Computed values

crystal, case, theory, remark, Bader charge of Al (ground state) [e], "Bader charge of Al (with the core hole, counting its charge) [e]"
clean AlN(10-10) surface, "surface Al atom (bonded to 3 N, and to N of the adsorbate; level with the adsorbate-free surface's top heavy atom) beside reacted SiMe3(NHSiMe3) (split into C5H16NSi2 (on Al and N) and CH3 (on Al)), surface coverage 0.59 nm⁻²", r2SCAN on r2SCAN+rVV10 geometries, other products may be lower, 2.40, 2.69